Simulation summary

compound, space group, case, method, magnetization M [μB/atom]
tetragonal PtNi2Zn, I-4m2, -, LDA, 0.2
tetragonal CoRh2Pt, I-4m2, at the lattice parameters of RuRh2Pt, WC, 0.6
Mn2Co3Al, Cmmm, -, AM05, 1.3
orthorhombic MnPtNi4, Cmmm, -1.5% uniaxial deformation along [100], PBEsol, 1.0